Calculated properties

[Boltzmann equation in r2SCAN] Tl3VSe4 [Pnma], temperature: 300: ⟨Γ/ω⟩ (phonon BTE, r2SCAN, 300 K) = 14.10 %
[PBEsol] cubic BHfInIr₆ [F4̄3m]: B_0 = 290 GPa
[r2SCAN] orthorhombic C₂N₄Si₅ (001) [Cmc2₁]: γ_surf = 2.7 J/m²
[r2SCAN] HfSF [P213], (201) surface (remark: perhaps lowered by a distortion): γ_surf = 0.1 J/m²